First-principles data

Within r2SCAN, orthorhombic Li$_{2}$Ba$_{2}$AsBi (Pmma, #51) is found to have a volume of 30.4 Å³ per atom.
tetragonal Lu$_{2}$PN$_{2}$ (I4/mmm, #139) was studied in LDA, where its formation energy equals -0.91 eV per atom.
Within SevenNet-0 (machine-learned potential), CdMgO2 (I-42d) (remark: without LO-TO splitting) is found to have a highest zone-center phonon frequency of 507 cm⁻¹.
Within vdW-DF-cx, tetragonal Sr$_{2}$NiH$_{4}$ (I4/mmm, #139) is found to have a volume of 13.8 Å³ per atom.
Within HSE06, orthorhombic ordered CsMg$_{0.5}$Cd$_{0.5}$Sb$_{0.75}$As$_{0.25}$ (Fmm2, #42) is found to have a calculated band gap of 0.86 eV.
tetragonal PtPd$_{2}$Al (P4/mmm, #123) (using the PtPd$_{2}$In cell parameters) was studied in r2SCAN, where its bulk modulus equals 118 GPa.
orthorhombic ordered Hf$_{0.5}$Zr$_{0.5}$Ni$_{2}$Si$_{2}$ (Cmmm, #65) was studied in PBEsol, where its formation energy equals -0.87 eV per atom.
Within r2SCAN, orthorhombic LaPtGa$_{2}$ (Cmmm, #65) (under biaxial strain of -3% in the (010) plane) is found to have a longest distance from Pt to its first shell of neighbours of 2.999 Å and a strain normal to the (010) plane of 1.864 %.
cubic Au$_{2}$Sn$_{3}$Pb (Pn$\bar{3}$m, #224) was studied in LAK (remark: doubtful: it includes the strain energy of another functional's geometry), where its formation energy equals 0.11 eV per atom.
monoclinic C$_{4}$H$_{6}$S$_{2}$ (P2$_{1}$/c, #14) was studied in r2SCAN+D3(BJ)-ATM, where its volume equals 11.6 Å³ per atom.
Within GFN1-xTB (tight binding), trigonal W$_{3}$ZrS$_{7}$Te (P3m1, #156) (remark: doubtful: it relaxed to a cell whose proportions differ from the given one's by over 8%) is found to have a calculated band gap of 0.14 eV.
Cs2KSnOF5 (I4mm) (-2.4% uniaxial strain along [110], other dimensions held) was studied in PBEsol, where its energy relative to the unstrained cell equals 2.872 meV/atom and its uniaxial stress, positive in tension equals -1.955 GPa.
monoclinic CsAlS$_{2}$ (C2/c, #15) (uniaxially strained by -2.25% along [010]) was studied in PBEsol (remark: doubtful), where its hole mass (harmonic mean over directions) equals 1.911 m_e.
Within LDA, trigonal GeSb$_{4}$STe$_{6}$ (P$\bar{3}$m1, #164) is found to have a volume of 29.2 Å³ per atom.
Within PBEsol, monoclinic ordered Zr$_{0.25}$Ti$_{0.75}$O$_{2}$ (Pm, #6) (uniaxially strained by -1.2% along [010]) is found to have a calculated band gap of 2.64 eV.
Within HSE06, tetragonal titanium monosilicide (TiSi) (P4/mmm, #123) is found to have a density of states within about 0.2 eV of the Fermi level of 0.350 states/eV per atom.